Computed values

We ran r²SCAN+rVV10 on wurtzite Al<sub>0.75</sub>Sc<sub>0.25</sub>N with 4.17% Zn and 4.17% Hf on the cation sublattice (zero stress, one Al<sub>32</sub>Sc<sub>12</sub>Hf<sub>2</sub>Zn<sub>2</sub>N<sub>48</sub> special quasirandom structure (SQS)) and found that its effective coordination number of Zn is 3.9, its d<sub>mean</sub>(Zn), bond length is 2.044 Å, its effective coordination number of N is 3.8 and its d<sub>mean</sub>(N), bond length is 1.942 Å.
We ran r²SCAN-D4//ωB97X-D3(BJ) on electron-induced dipolar dissociation (DD) of an isolated SrF molecule into Sr⁺ and F⁻ (remark: not checked against measurements) and found that its thermochemical onset at 0 K is 8.01 eV.
When an inhibitor layer of acetylacetone (enol) (bound by Hacac → C5H7O2* + ½ H2) on clean Ru(0001) surface (cell footprint 1.57 nm²) is calculated with r²SCAN+rVV10 (remark: this method missed its lab check on layers' densities and losses), the saturation coverage, until sites run out or further molecules gain over 1.9 eV less than the first is 2.5 molecules per nm².
We ran rev-vdW-DF2 on *CHCH(O)CHC + *O → *CCHCH(C)O + *OH on Ir(111) (remark: not checked against measurements) and found that its reaction energy relative to isolated adsorbed species, without coadsorbate interactions is 0.27 eV.
We ran DD-r²SCAN on a defect pair of a monovacancy and substitutional Te in diamond cubic Si (μ<sub>tot</sub>(q = -1) = 1 μB, μ<sub>tot</sub>(q = -2) = 0 μB) (remark: it has rearranged away from the named sites) and found that its configuration coordinate displacement ΔQ for the -1/-2 transition is 9.42 amu^½ Å and its largest atom displacement on changing charge state, -1/-2 is 0.76 Å.
When a two-atom system of uncharged Rh and Ir in free space (classical trajectories on the repulsive branch of the lowest potential curve found, at the stated c.m. energy) is calculated with scalar-relativistic PBE0 (remark: not checked against measurements), the transport cross section at 100 eV is 4.90 Å², the transport cross section at 300 eV is 3.34 Å², the transport cross section at 1000 eV is 2.01 Å² and the transport cross section at 3000 eV is 1.14 Å².
When the gas-phase dissociative ionization e⁻ + CHF2I → CF2I + H⁺ + 2 e⁻ is calculated with r²SCAN-D4//ωB97X-D3(BJ), the thermochemical onset at 0 K is 17.54 eV.
When dissociative electron capture by gaseous GeH<sub>3</sub>I to give GeH<sub>3</sub>⁻ and atomic iodine is calculated with r²SCAN-D4//ωB97X-D3(BJ) (remark: not checked against measurements), the thermochemical onset at 0 K is 1.21 eV.
We ran rev-vdW-DF2 on the reaction CH2CCCHCHCH* → CH2CCCHCHC* + H* on Al/Ir-terminated IrAl(110) (remark: this method missed its lab check) and found that its intrinsic activation energy of the surface step, from the adsorbed reactant is 0.87 eV.
When the etch step CF3I(g) → CF3 (on 1 O) + I (on 2 Zn) (CF3I breaking its C-I bond) on bare amorphous InGaZnO4 (1.16 nm² cell) is calculated with r²SCAN+rVV10 (remark: one patch of a glass that a learned potential made; charges from the smooth valence density), the net Bader charge on the Zn atom involved in the reaction at the transition state is 1.19 e, the net Bader charge on the O atom involved in the reaction at the transition state is -1.13 e, the net Bader charge on the C atom involved in the reaction at the transition state is 2.23 e and the net Bader charge on the I atom involved in the reaction at the transition state is -0.27 e.
We ran RPBE-D3//r²SCAN+rVV10 on Sn(NMe2)4 adsorbed on fluorinated monoclinic HfO2(001), with 7.6 bridging F per nm² (intact molecule, surface coverage 0.95 nm^-2) (remark: not checked against measurements; one of several forms of this termination; the surface is metastable, as it has a lower form) and found that its adsorption energy (negative if bound) is -2.28 eV.
We ran optB88-vdW//r²SCAN+rVV10 on the reaction [C2H5O]* + HfCl4 → Cl* + [C2H5O]HfCl3 at a full inhibitor layer of ethanol (bound by EtOH + OH* → C2H5O* + H2O; 5.4 per nm²) on amorphous Al<sub>2</sub>O<sub>3</sub> with 7.2 OH/nm² (cell footprint 1.11 nm²) (remark: not checked against measurements; from a constrained structure, not a true saddle; one patch of a glass that a learned potential made; the slab has a lower form) and found that its energy of the transition state with respect to the separated reactants is -0.53 eV and its surface reaction barrier starting from the adsorbed state is 0.44 eV.
When [001](100) slip in Cu-Pd compound CuPd in No. 221 is calculated with LDA on r²SCAN geometries (remark: not checked against measurements), the unstable stacking-fault energy, relaxed only along the normal is 1454 mJ/m².
When Co(NH<sub>3</sub>)<sub>5</sub>(OH)²⁺ (aq) (octahedrally coordinated, singlet spin state) is calculated with ωB97M-V/SMD//B3LYP-D4 with 12 explicit outer waters, the total intrinsic atomic orbital (IAO) charge on the outer waters is 0.09 e.
We ran PBE0-D3(BJ) on the gas-phase reaction Al(C2H5)3 → Al(C2H5)2(CH2) + CH3 (remark: not checked against measurements) and found that its reaction enthalpy Δ<sub>r</sub>H at T = 298 K is 336.5 kJ/mol and its entropy change on reaction at a temperature of 298 K and a pressure of 1 bar is 167 J/(mol K).
When gaseous SnCl4(PMe3) is calculated with PBE0-D3(BJ), the μ is 8.48 D, the E(HOMO) is -7.89 eV, the calculated energy difference between the LUMO and the HOMO is 5.49 eV, the zero-point vibrational energy is 313.5 kJ/mol, the entropy at 298 K and standard pressure is 521 J/(mol K) and the harmonic wavenumber of the most intense infrared absorption is 975 cm⁻¹.
We ran LDA on perovskite CaTiO3 ((001) film at -2% biaxial strain, space group Pm, pseudocubic axes a ≤ b) (remark: not checked against measurements; the cell is polar, so this may be a frozen ferroelectric's response) and found that its P<sub>ionic</sub> from formal oxidation states is 9.4 μC cm⁻².
We ran PBEsol on Nd-doped monoclinic ZrO<sub>2</sub> (P21/c) with Nd on 18.8% of cation sites and charge-compensating vacancies on 4.69% of O sites (zero stress, one Zr<sub>26</sub>Nd<sub>6</sub>O<sub>61</sub> special quasirandom structure (SQS)) (remark: not checked against measurements) and found that its pseudocubic short-axis length is 5.218 Å, its intermediate pseudocubic lattice parameter is 5.262 Å and its largest pseudocubic lattice parameter is 5.340 Å.
When an M-phase (P21/c) ZrO<sub>2</sub> (-111) film with 2 layers of metal ions and vacuum on both sides (F substituted for O at 2 F per O, 4 O replaced per 44 Å² on each face) is calculated with one-shot HSE06 on r²SCAN+rVV10 orbitals and geometries (remark: not checked against measurements; it may have no barrier to the lower form; only metastable), the surface formation energy (mean of both faces, relative to the crystal and free HF and H2O at 0 K) is -0.9 J m⁻², the relative energy ΔE with the bulk m-phase (P21/c) and isolated HF and H<sub>2</sub>O at 0 K as reference states is -612.9 meV per cation, the substitution energy per O replaced with 2 F, relative to the clean slab, with HF as reactant and H<sub>2</sub>O as by-product (negative if exothermic) is -1.317 eV and the shift in bulk-based ionization potential from the bare-slab value (averaged over both surfaces) is 2.77 eV.
When P at the O position in wurtzite BeO in No. 186 (neutral charge state with 1 unpaired electron) is calculated with HSE06 (remark: its small supercell probably lowers the symmetry; from a small supercell, whose images affect the defect strongly), the on-site spring constant k<sub>min</sub> of phosphorus in the most compliant direction is 13.6 eV/Å², the middle eigenvalue of the on-site force-constant matrix of P is 26.8 eV/Å² and the largest eigenvalue of the on-site force-constant matrix of P is 27.7 eV/Å².
We ran PBEsol on wurtzite-type AlN (single-domain (0001) epitaxial film, -1% in-plane biaxial strain) (remark: not checked against measurements) and found that its 33 component of the piezoelectric stress tensor e is 1.40 C/m², its 31 component of the piezoelectric stress tensor e is -0.69 C/m², its 15 component of the piezoelectric stress tensor e is -0.41 C/m² and its e31,f is -1.09 C/m².
We ran r2SCAN on the Σ21 (111) twist grain boundary in fcc Au (remark: not checked against measurements) and found that its work of separation W<sub>sep</sub> to relaxed, clean crystal surfaces is 1.60 J m⁻² and its bulk cleavage energy on the grain boundary planes is 1.76 J m⁻².
We ran LAK on r²SCAN geometries on a Ga atom (bonded to 4 O; to 5 O without the defect; 3.10 Å from the defect) at interstitial H (charge -1; as a hydroxyl; nearest metals Ga at 2.0 Å, Ga at 2.5 Å, Ga at 2.5 Å, Ga at 3.1 Å and Ga at 3.7 Å) in amorphous-phase Ga<sub>2</sub>O<sub>3</sub> (remark: such values missed their lab check; a learned potential made the glass; metals trap two of the electrons, and in HSE06 such forms are almost never as stable as charge +1) and found that its ⁷¹Ga quadrupolar coupling constant C_Q is 21.6 MHz.
We ran rev-vdW-DF2 on Si-terminated PtSi(011) with one Pt atom 4.0 Å below the surface replaced by I (axes chosen so that b < a < c) (remark: a whole plane shifted sideways, so it may depend on the slab's size; metastable, as a structure with a displaced host atom lies over 1 eV lower) and found that its I height above the topmost atoms of the clean surface is -4.01 Å, its distance of I from the ideal lattice position is 0.59 Å, its nearest-neighbor I–Si distance is 2.57 Å, its nearest-neighbor I–Pt distance is 2.71 Å, its AIM atomic charge q_I is -0.15 e and its maximum relaxation distance of any host atom is 0.99 Å.
We ran RPBE ΔSCF on r²SCAN+rVV10 geometries on a Si atom (in SiH; bonded to H, and to 4 Mo of the surface) of reacted SiHCl3 (split into SiH (on Mo) and 3 × Cl (on Mo)) on clean Mo(110) surface (0.89 nm⁻² coverage) (remark: not checked against measurements; other products may be lower) and found that its E<sub>B</sub>(Si 2p3/2) + φ(adsorbate-free surface) − E<sub>B</sub>(Si 2p3/2 of gaseous SiHCl<sub>3</sub>, site bonded to H and 3 Cl) is -6.09 eV.
When a (001)-oriented rock-salt MgO/CaO superlattice (1/1 cation-layer stacking, stress-free) is calculated with HSE06 on r²SCAN+rVV10 geometries (remark: not checked against measurements), the energy relative to 0.5 rock-salt MgO + 0.5 rock-salt CaO is 346.4 meV per formula unit.
When Sr-substituted Pbca HfO<sub>2</sub> (antipolar orthorhombic), Sr/(all cations) = 3.12%, compensating O vacancy site fraction = 1.56% (epitaxial constraint: polar phase (001), biaxial strain -1%, orientation of lowest energy for this phase, 1 SQS, Hf<sub>31</sub>SrO<sub>63</sub>) is calculated with r²SCAN+rVV10, the Bader charge of Sr (average) is 1.59 e, the Bader charge of Hf (average) is 2.72 e and the Bader charge of O (average) is -1.37 e.
When an inhibitor layer of acetylacetone (enol) (bound by Hacac → C5H7O2* + H*) on amorphous WO3 with 4.1 OH per nm² (a model of tungsten's native oxide) (1.46 nm² cell) is calculated with optB88-vdW//r²SCAN+rVV10 (remark: r2SCAN+rVV10 missed its lab check on layers' densities and losses; one more molecule would fit; one patch of a glass that a learned potential made; this layer may not form), the saturation coverage, until sites run out or further molecules gain over 0.5 eV less than the first is 0.7 molecules per nm².
We ran ωB97X-D3(BJ) on the transition state of the gas-phase ligand exchange Co(acac)2 + BH3 → CoH(acac) + BH2OC(CH3)(CHC(CH3)(O)) (quartet path, step 2 of 2; acac: acetylacetonate) and found that its r(B–O) for the bond made in the reaction is 1.45 Å and its Mayer bond index of the B-O bond that the reaction creates is 1.00.
When t-phase (P42/nmc) ZrO<sub>2</sub> with Al and Ge dopants on 6.25% and 3.12% of the cation sites and compensating vacancies on 1.56% of the O sublattice (zero stress, one Zr<sub>29</sub>Al<sub>2</sub>GeO<sub>63</sub> special quasirandom structure (SQS)) is calculated with LDA (remark: not checked against measurements), the pseudocubic short-axis length is 5.019 Å, the intermediate pseudocubic lattice parameter is 5.044 Å and the largest pseudocubic lattice parameter is 5.082 Å.
When a Ga atom (bonded to 5 O; 2.48 Å from the defect) at interstitial H (charge +1; as a hydroxyl; nearest metals Zn at 2.3 Å, Zn at 2.4 Å, Ga at 2.5 Å, In at 2.9 Å and In at 2.9 Å) in amorphous InGaZnO_x (In/Ga/Zn molar ratio 2/1/3) is calculated with r2SCAN (remark: not checked against measurements; a learned potential made the glass; without the cell's charged background, about 0.2 eV higher per unit of positive charge; with the core hole its sign may differ), the initial-state ΔBE(Ga 1s) vs. the Ga mean in the defect-free film is -0.11 eV and the initial-state chemical shift of the Ga 1s XPS binding energy from the same atom's defect-free value is -0.15 eV.
We ran optB88-vdW//rev-vdW-DF2 on SiH<sub>2</sub>CH<sub>3</sub>(a) → SiHCH<sub>3</sub>(a) + H(a) on the Si-terminated (112) face of the tetragonal polymorph of WSi<sub>2</sub> (remark: the same calculation in rev-vdW-DF2 missed its lab check; the saddle has no imaginary mode on a rigid slab) and found that its intrinsic activation energy of the surface step, from the adsorbed reactant is 0.35 eV.